compound, symmetry, theory, aggregate shear-wave velocity VS [km/s], θD from elastic constants [K]
monoclinic Cd5ZnTeS3Se2, "Cm, #8", PET-OMat-S (machine-learned potential), 1.756, 194.0